Ga0.875Al0.125N/Ga0.5625Al0.4375N heterojunction grown on AlN(0001) | HSE06 with spin–orbit coupling (remark: this method failed a lab check: barrier for holes) | valence band offset of Ga0.875Al0.125N with respect to Ga0.5625Al0.4375N: 0.282 eV
monoclinic Ni3Sn4(100) on a zircon-type HfSiO4(101) substrate, lattice match 2 | r2SCAN+rVV10 with HSE06 band edges (remark: this method failed a lab check: a barrier's change between two metals on one substrate) | electron barrier height: 3.67 eV | hole barrier height: 3.62 eV
Pmn21 Cu2MgSiSe4(110) on P63mc ZnO(10-10) | r2SCAN+rVV10 with HSE06 band edges | valence band offset of Cu2MgSiSe4 with respect to ZnO: 1.46 eV | conduction band offset of Cu2MgSiSe4 with respect to ZnO: 1.06 eV
SnO monolayer supported on Zn(0001) | r2SCAN+rVV10 | rigid work of separation: 0.421 J/m^2 | interface distance d: 3.16 Å | contact work function: 4.31 eV | vacuum-level shift ΔE_vac upon sheet adsorption: -0.573 eV
monoclinic Ta2O5(110) deposited on cubic KBr(100) | r2SCAN+rVV10 | W_sep: 0.598 J/m^2 | smallest cross-interface atomic separation: 2.56 Å | potential step due to the interface dipole: 1.31 eV
NiAl(110) on TaN(10−11) (ε-TaN structure) | r2SCAN+rVV10 | W_sep: 2.76 J/m^2 | adhesion energy W_ad (capped at twice the metal's surface energy): 2.76 J/m^2 | wetting angle: 67.7 deg | interface spacing: 1.55 Å
tetragonal SnO2(110)/hexagonal CdSe(10-10) interface | r2SCAN+rVV10 with HSE06 band edges | valence band offset of SnO2 with respect to CdSe: -1.93 eV | conduction band offset of SnO2 with respect to CdSe: -0.539 eV
Hf5N2 in C2/c | r²SCAN | volumetric mass density: 13.26 g/cc | energy relative to the most stable decomposition products: 24 meV atom⁻¹ | cohesion energy: 7.07 eV atom⁻¹ | DOS at the Fermi level: 0.56 per eV per atom
Fm-3m RbF(100) on Fm-3m ScN(100) | r2SCAN+rVV10 with HSE06 band edges | valence band offset of RbF with respect to ScN: -5.61 eV | conduction band offset of RbF with respect to ScN: 1.21 eV
Fm-3m ErSb(100) on Fm-3m RbH(100), fit 2 | r2SCAN+rVV10 (remark: this method failed a lab check: work of separation) | W_sep: 0.454 J/m^2
cubic CsF(110)/orthorhombic Ba2ZnSb2(010) interface | r2SCAN+rVV10 with HSE06 band edges | valence band offset of CsF with respect to Ba2ZnSb2: -6.08 eV | conduction band offset of CsF with respect to Ba2ZnSb2: 0.651 eV
orthorhombic NiGe(001) deposited on scheelite-type HfGeO4(001) | r2SCAN+rVV10 | smallest cross-interface atomic separation: 1.95 Å | potential step due to the interface dipole: -0.0693 eV